Compound & Symmetry & Case & Functional & Surface energy γ [J/m2] \\
\hline
monoclinic Hf5TiN5 & C2/m & (0 1 0) facet & r2SCAN & 1.6 \\